Task: estimate the DFT (r2SCAN) result for MnFe2Pd3 [P2/m] (same cell size and shape as MnFe2Ni3).
Answer: net magnetization 1.77 μ_B/atom

Q: What does DFT (r2SCAN) give for NaCaVF6 [P-31c]?
A: The net magnetization is 0.22 μ_B/atom.

Task: estimate the DFT-PBE result for Cr2PI [Pmn21] (uniaxially strained by +2% along [001]).
Answer: net magnetization 0.00 μ_B/atom

Task: estimate the DFT (r2SCAN) result for L12 MnNi3 [Pm-3m].
Answer: net magnetization 1.36 μ_B/atom
Measurements on it find a saturation moment per atom of 1.02 μB (atomically ordered).

Q: What does DFT-PBE give for CuFeC2O6 [R-3] (-1.5% equibiaxial strain in (0001))?
A: The net magnetization is 0.50 μ_B/atom.

Task: estimate the DFT-PBE result for PbNiCl4 [C2/m] (-3% biaxial strain in the (100) plane).
Answer: net magnetization 0.33 μ_B/atom

Task: estimate the PBE+U result for BaMn2Al2O6 [I-42m].
Answer: net magnetization 0.00 μ_B/atom

Task: estimate the DFT-PBEsol result for layered perovskite K2MnF4 (ε = +1.5% along [110], all other strain components zero).
Answer: net magnetization 0.00 μ_B/atom

Task: estimate the DFT (LDA) result for BiVS4 [P-6m2].
Answer: net magnetization 0.00 μ_B/atom

Task: estimate the DFT (r2SCAN) result for NdPd2Si2 [I4/mmm] (+1.6% equibiaxial strain in (001)).
Answer: net magnetization 0.66 μ_B/atom

Task: estimate the MS2 result for CrTaNbC3 [P3m1].
Answer: net magnetization 0.32 μ_B/atom

Q: What does PBE+U give for Na2MnSiO4 [Pmn21]?
A: The net magnetization is 0.62 μ_B/atom.

Task: estimate the WC+U result for VF2 [P42/mnm] (+0.5% equibiaxial strain in (001)).
Answer: net magnetization 1.00 μ_B/atom

Task: estimate the PBE+U result for K2Fe2Ge2O7 [Cm].
Answer: net magnetization 0.61 μ_B/atom

Q: What does DFT (r2SCAN) give for FeReO3F2 [Cmcm]?
A: The net magnetization is 0.56 μ_B/atom.

Q: What does optB88-vdW give for Co3Pd [C2/m]?
A: The net magnetization is 1.34 μ_B/atom.

Task: estimate the DFT-PBEsol result for MnFeNi6 [P4/mmm].
Answer: net magnetization 1.24 μ_B/atom

Task: estimate the PBE+D3(BJ) result for WVS4 [P-6m2] (same cell size and shape as WMoS4).
Answer: net magnetization 0.13 μ_B/atom

Q: What does LDA (VWN) give for VHfCN [P4/mmm] (remark: doubtful)?
A: The net magnetization is 0.00 μ_B/atom.

Task: estimate the DFT-PBEsol result for Fe2PtNi [Pmmm] (+1.5% equibiaxial strain in (010)).
Answer: net magnetization 1.61 μ_B/atom

Q: What does LDA (VWN) give for TiVS4 [P-3m1]?
A: The net magnetization is 0.04 μ_B/atom.

Q: What does PBE+U give for CaMnNiO4 [Pmmn]?
A: The net magnetization is 0.00 μ_B/atom.

Task: estimate the PBE+U result for Sr2MnB6O12 [R-3].
Answer: net magnetization 0.24 μ_B/atom

Q: What does HSE06@PBE give for ReNa2Cl6 [R-3] (on the lattice of ReAg2Cl6)?
A: The net magnetization is 0.33 μ_B/atom.

Q: What does DFT (LDA) give for CoNiCu2 [Pmm2] (uniaxially strained by +1% along [001])?
A: The net magnetization is 0.50 μ_B/atom.

Task: estimate the AM05 result for L12-ordered Fe3Pd (P = 3 GPa).
Answer: net magnetization 2.09 μ_B/atom

Q: What does DFT-PBE give for a freestanding sheet of VSnSe4 (+2% in-plane uniaxial strain perpendicular to the shortest lattice vector, other dimensions fixed) (remark: doubtful)?
A: The net magnetization is 0.13 μ_B/atom.

Q: What does optB86b-vdW give for Al5Co2MnPtNi [Pm]?
A: The net magnetization is 0.09 μ_B/atom.

Q: What does optB88-vdW give for FeNiB [Fmmm] (-2% biaxial strain in the (010) plane)?
A: The net magnetization is 0.56 μ_B/atom.

Task: estimate the DFT (LDA) result for La2Mn3AuSi4 [P-4m2] (+1.5% biaxial strain parallel to (001), zero out-of-plane strain) (remark: doubtful).
Answer: net magnetization 0.56 μ_B/atom

Task: estimate the DFT (r2SCAN) result for Sr2YNi3O7 [Pmm2].
Answer: net magnetization 0.00 μ_B/atom

Q: What does DFT-PBEsol give for Mn3O4 [Fd-3m] (P = 8 GPa)?
A: The net magnetization is 0.13 μ_B/atom.
In experiments on Mn3O4 (body-centred tetragonal, I41/amd) at ambient pressure, the saturation moment per atom is 0.264 μB (0 K).